Computed values

We ran scalar-relativistic MP2 on a pair of neutral Nb and Rh atoms in vacuum (lowest state identified, atoms colliding head-on, vs. initial relative kinetic energy) (remark: not checked against measurements) and found that its minimum approach distance at an energy of 100 eV is 1.112 Å, its minimum approach distance at an energy of 300 eV is 0.904 Å, its minimum approach distance at an energy of 1000 eV is 0.679 Å and its minimum approach distance at an energy of 3000 eV is 0.4812 Å.

When an isolated pair of neutral Mg and Al atoms (lowest electronic state found, head-on collision, by centre-of-mass energy) is calculated with scalar-relativistic MP2 (remark: not checked against measurements), the minimum approach distance at an energy of 1 eV is 2.160 Å, the minimum approach distance at an energy of 3 eV is 1.893 Å, the minimum approach distance at an energy of 10 eV is 1.481 Å, the minimum approach distance at an energy of 30 eV is 1.101 Å, the minimum approach distance at an energy of 100 eV is 0.801 Å and the minimum approach distance at an energy of 300 eV is 0.588 Å.

When an isolated pair of neutral Mo and Ba atoms (lowest electronic state found, head-on collision, by centre-of-mass energy) is calculated with scalar-relativistic Hartree-Fock (remark: not checked against measurements), the minimum approach distance at an energy of 3000 eV is 0.514 Å.

We ran scalar-relativistic r2SCAN on a pair of neutral Ge and Tc atoms in vacuum (lowest state identified, atoms colliding head-on, vs. initial relative kinetic energy) (remark: not checked against measurements) and found that its minimum approach distance at an energy of 300 eV is 0.848 Å, its minimum approach distance at an energy of 1000 eV is 0.618 Å and its minimum approach distance at an energy of 3000 eV is 0.445 Å.

We ran scalar-relativistic CCSD(T) on a pair of neutral I and Ta atoms in vacuum (lowest state identified, atoms colliding head-on, vs. initial relative kinetic energy) (remark: not checked against measurements; lacks spin-orbit coupling, which matters here; less sure, as one determinant describes the pair poorly) and found that its minimum approach distance at an energy of 1 eV is 2.050 Å and its minimum approach distance at an energy of 3 eV is 1.967 Å.

When a pair of neutral C and O atoms in vacuum (lowest state identified, atoms colliding head-on, vs. initial relative kinetic energy) is calculated with scalar-relativistic Hartree-Fock (remark: not checked against measurements), the minimum approach distance at an energy of 1000 eV is 0.2166 Å and the minimum approach distance at an energy of 3000 eV is 0.1175 Å.

We ran scalar-relativistic CCSD(T) on a pair of neutral Mo and Bi atoms in vacuum (lowest state identified, atoms colliding head-on, vs. initial relative kinetic energy) (remark: not checked against measurements) and found that its minimum approach distance at an energy of 300 eV is 1.003 Å, its minimum approach distance at an energy of 1000 eV is 0.750 Å and its minimum approach distance at an energy of 3000 eV is 0.547 Å.

When an isolated pair of neutral Li and K atoms (lowest electronic state found, head-on collision, by centre-of-mass energy) is calculated with scalar-relativistic MP2 (remark: not checked against measurements), the minimum approach distance at an energy of 1000 eV is 0.2439 Å and the minimum approach distance at an energy of 3000 eV is 0.1283 Å.

When a pair of neutral Cs and Pt atoms in vacuum (lowest state identified, atoms colliding head-on, vs. initial relative kinetic energy) is calculated with scalar-relativistic Hartree-Fock (remark: not checked against measurements; lacks spin-orbit coupling, which matters here), the minimum approach distance at an energy of 1 eV is 2.213 Å, the minimum approach distance at an energy of 3 eV is 2.021 Å, the minimum approach distance at an energy of 10 eV is 1.787 Å, the minimum approach distance at an energy of 30 eV is 1.552 Å and the minimum approach distance at an energy of 100 eV is 1.280 Å.

We ran scalar-relativistic ωB97M-V on a pair of neutral Si and Tc atoms in vacuum (lowest state identified, atoms colliding head-on, vs. initial relative kinetic energy) (remark: not checked against measurements) and found that its minimum approach distance at an energy of 1000 eV is 0.522 Å and its minimum approach distance at an energy of 3000 eV is 0.3518 Å.

We ran scalar-relativistic MP2 on a pair of neutral Ni and Cd atoms in vacuum (lowest state identified, atoms colliding head-on, vs. initial relative kinetic energy) (remark: not checked against measurements) and found that its minimum approach distance at an energy of 1 eV is 1.991 Å, its minimum approach distance at an energy of 3 eV is 1.844 Å, its minimum approach distance at an energy of 100 eV is 1.089 Å and its minimum approach distance at an energy of 300 eV is 0.844 Å.

When a pair of neutral Li and Cr atoms in vacuum (lowest state identified, atoms colliding head-on, vs. initial relative kinetic energy) is calculated with scalar-relativistic Hartree-Fock (remark: not checked against measurements), the minimum approach distance at an energy of 1000 eV is 0.2577 Å and the minimum approach distance at an energy of 3000 eV is 0.1445 Å.

When a pair of neutral Si and In atoms in vacuum (lowest state identified, atoms colliding head-on, vs. initial relative kinetic energy) is calculated with scalar-relativistic ωB97M-V (remark: not checked against measurements), the minimum approach distance at an energy of 1000 eV is 0.544 Å and the minimum approach distance at an energy of 3000 eV is 0.3691 Å.

We ran scalar-relativistic CCSD(T) on an isolated pair of neutral F and W atoms (lowest electronic state found, head-on collision, by centre-of-mass energy) (remark: not checked against measurements) and found that its minimum approach distance at an energy of 300 eV is 0.693 Å, its minimum approach distance at an energy of 1000 eV is 0.4944 Å and its minimum approach distance at an energy of 3000 eV is 0.338 Å.

When a pair of neutral V and Y atoms in vacuum (lowest state identified, atoms colliding head-on, vs. initial relative kinetic energy) is calculated with scalar-relativistic Hartree-Fock (remark: not checked against measurements), the minimum approach distance at an energy of 3000 eV is 0.3952 Å.

When a pair of neutral H and Y atoms in vacuum (lowest state identified, atoms colliding head-on, vs. initial relative kinetic energy) is calculated with scalar-relativistic LDA (remark: not checked against measurements), the minimum approach distance at an energy of 1000 eV is 0.1792 Å and the minimum approach distance at an energy of 3000 eV is 0.0947 Å.

When a pair of neutral Cl and Co atoms in vacuum (lowest state identified, atoms colliding head-on, vs. initial relative kinetic energy) is calculated with scalar-relativistic MP2 (remark: not checked against measurements), the minimum approach distance at an energy of 1 eV is 1.535 Å, the minimum approach distance at an energy of 3 eV is 1.471 Å, the minimum approach distance at an energy of 10 eV is 1.327 Å, the minimum approach distance at an energy of 30 eV is 1.127 Å, the minimum approach distance at an energy of 100 eV is 0.880 Å and the minimum approach distance at an energy of 300 eV is 0.686 Å.

We ran scalar-relativistic PBE0 on a pair of neutral C and Mn atoms in vacuum (lowest state identified, atoms colliding head-on, vs. initial relative kinetic energy) (remark: not checked against measurements) and found that its minimum approach distance at an energy of 1000 eV is 0.3326 Å and its minimum approach distance at an energy of 3000 eV is 0.2054 Å.

We ran scalar-relativistic ωB97M-V on an isolated pair of neutral Y and Au atoms (lowest electronic state found, head-on collision, by centre-of-mass energy) (remark: not checked against measurements) and found that its minimum approach distance at an energy of 1 eV is 1.989 Å, its minimum approach distance at an energy of 3 eV is 1.895 Å, its minimum approach distance at an energy of 10 eV is 1.704 Å, its minimum approach distance at an energy of 30 eV is 1.471 Å, its minimum approach distance at an energy of 100 eV is 1.200 Å and its minimum approach distance at an energy of 300 eV is 0.963 Å.

We ran scalar-relativistic PBE0 on an isolated pair of neutral S and Se atoms (lowest electronic state found, head-on collision, by centre-of-mass energy) (remark: not checked against measurements) and found that its minimum approach distance at an energy of 1000 eV is 0.514 Å and its minimum approach distance at an energy of 3000 eV is 0.3391 Å.

When an isolated pair of neutral Ag and In atoms (lowest electronic state found, head-on collision, by centre-of-mass energy) is calculated with scalar-relativistic MP2 (remark: not checked against measurements), the minimum approach distance at an energy of 1 eV is 2.005 Å, the minimum approach distance at an energy of 3 eV is 1.902 Å, the minimum approach distance at an energy of 10 eV is 1.715 Å, the minimum approach distance at an energy of 30 eV is 1.496 Å, the minimum approach distance at an energy of 100 eV is 1.227 Å and the minimum approach distance at an energy of 300 eV is 0.968 Å.

When a pair of neutral Cd and Ba atoms in vacuum (lowest state identified, atoms colliding head-on, vs. initial relative kinetic energy) is calculated with scalar-relativistic CCSD(T) (remark: not checked against measurements), the minimum approach distance at an energy of 1 eV is 2.890 Å, the minimum approach distance at an energy of 3 eV is 2.418 Å, the minimum approach distance at an energy of 10 eV is 1.946 Å, the minimum approach distance at an energy of 30 eV is 1.593 Å, the minimum approach distance at an energy of 100 eV is 1.260 Å and the minimum approach distance at an energy of 300 eV is 1.000 Å.

We ran scalar-relativistic ωB97M-V on a pair of neutral H and N atoms in vacuum (lowest state identified, atoms colliding head-on, vs. initial relative kinetic energy) (remark: not checked against measurements) and found that its minimum approach distance at an energy of 1 eV is 0.705 Å, its minimum approach distance at an energy of 3 eV is 0.663 Å, its minimum approach distance at an energy of 10 eV is 0.572 Å, its minimum approach distance at an energy of 30 eV is 0.4484 Å, its minimum approach distance at an energy of 100 eV is 0.2928 Å and its minimum approach distance at an energy of 300 eV is 0.1625 Å.

When a pair of neutral C and Kr atoms in vacuum (lowest state identified, atoms colliding head-on, vs. initial relative kinetic energy) is calculated with scalar-relativistic CCSD(T) (remark: not checked against measurements), the minimum approach distance at an energy of 1000 eV is 0.3863 Å and the minimum approach distance at an energy of 3000 eV is 0.2378 Å.

When a pair of neutral Co and Pb atoms in vacuum (lowest state identified, atoms colliding head-on, vs. initial relative kinetic energy) is calculated with scalar-relativistic Hartree-Fock (remark: not checked against measurements), the minimum approach distance at an energy of 1000 eV is 0.665 Å and the minimum approach distance at an energy of 3000 eV is 0.4867 Å.

We ran scalar-relativistic Hartree-Fock on a pair of neutral Cl and V atoms in vacuum (lowest state identified, atoms colliding head-on, vs. initial relative kinetic energy) (remark: not checked against measurements) and found that its minimum approach distance at an energy of 1 eV is 1.739 Å, its minimum approach distance at an energy of 3 eV is 1.661 Å, its minimum approach distance at an energy of 10 eV is 1.485 Å, its minimum approach distance at an energy of 30 eV is 1.237 Å, its minimum approach distance at an energy of 100 eV is 0.934 Å and its minimum approach distance at an energy of 300 eV is 0.707 Å.

When a pair of neutral Kr and Cd atoms in vacuum (lowest state identified, atoms colliding head-on, vs. initial relative kinetic energy) is calculated with scalar-relativistic MP2 (remark: not checked against measurements), the minimum approach distance at an energy of 1 eV is 2.546 Å, the minimum approach distance at an energy of 3 eV is 2.173 Å, the minimum approach distance at an energy of 10 eV is 1.793 Å, the minimum approach distance at an energy of 30 eV is 1.480 Å, the minimum approach distance at an energy of 100 eV is 1.165 Å and the minimum approach distance at an energy of 300 eV is 0.918 Å.

When an isolated pair of neutral Ne and Lu atoms (lowest electronic state found, head-on collision, by centre-of-mass energy) is calculated with scalar-relativistic PBE0 (remark: not checked against measurements), the minimum approach distance at an energy of 1000 eV is 0.505 Å and the minimum approach distance at an energy of 3000 eV is 0.3462 Å.

When an isolated pair of neutral Cd and Lu atoms (lowest electronic state found, head-on collision, by centre-of-mass energy) is calculated with scalar-relativistic LDA (remark: not checked against measurements), the minimum approach distance at an energy of 1000 eV is 0.722 Å and the minimum approach distance at an energy of 3000 eV is 0.532 Å.

When a pair of neutral Ar and Sc atoms in vacuum (lowest state identified, atoms colliding head-on, vs. initial relative kinetic energy) is calculated with scalar-relativistic r2SCAN (remark: not checked against measurements), the minimum approach distance at an energy of 1000 eV is 0.4709 Å and the minimum approach distance at an energy of 3000 eV is 0.3068 Å.

We ran scalar-relativistic PBE0 on a pair of neutral Ne and Nb atoms in vacuum (lowest state identified, atoms colliding head-on, vs. initial relative kinetic energy) (remark: not checked against measurements) and found that its minimum approach distance at an energy of 1000 eV is 0.4704 Å and its minimum approach distance at an energy of 3000 eV is 0.3072 Å.

We ran scalar-relativistic ωB97M-V on a pair of neutral O and Sb atoms in vacuum (lowest state identified, atoms colliding head-on, vs. initial relative kinetic energy) (remark: not checked against measurements) and found that its minimum approach distance at an energy of 1 eV is 1.449 Å, its minimum approach distance at an energy of 3 eV is 1.405 Å, its minimum approach distance at an energy of 10 eV is 1.301 Å, its minimum approach distance at an energy of 30 eV is 1.148 Å, its minimum approach distance at an energy of 100 eV is 0.919 Å and its minimum approach distance at an energy of 300 eV is 0.684 Å.